Simulation summary

Q: What does PBEsol at r²SCAN's lattice give for Si on Ge's site in alpha-quartz GeO2 [P3121] (charge 0, C2 symmetry, local vibrational mode: the highest of 10) (remark: its lab check passed, but had no case like this; may lie within the host's longitudinal optical band)?
A: The harmonic frequency is 999 cm-1.

Task: estimate the r2SCAN result for the 18 Zn atoms in amorphous In-Ga-Zn oxide (In:Ga:Zn = 2:1:1) (defect-free, quenched sample 8) (remark: not checked against measurements; a learned potential made the glass).
Answer: average initial-state Zn 1s binding energy shift of the 14 atoms coordinated by 4 O, relative to the average over all Zn atoms 0.11 eV and average initial-state Zn 1s binding energy shift of the 3 atoms coordinated by 5 O, relative to the average over all Zn atoms -0.36 eV

Task: estimate the HSE06 result for Ru_W–H_ad complex in free-standing monolayer 2H-WSe2.
Answer: most stable charge state for E_F at midgap 0.00 e, most positive stable charge state 1 e and most negative stable charge state -1 e

Q: What does PBEsol give for Zn grain-boundary diffusion in fcc Ir along the Σ5 (210)[001] symmetric tilt boundary (remark: the same calculation in r2SCAN missed its lab check)?
A: The migration barrier of the Zn_Ir–V_Ir complex in the [001] direction is 1.60 eV, the migration barrier of the Zn_Ir–V_Ir complex in the [1-20] direction is 2.12 eV, the E_m(Zn_i) along [001], interstitial or interstitialcy is 1.69 eV and the E_m(Zn_i) along [1-20], interstitial or interstitialcy is 2.45 eV.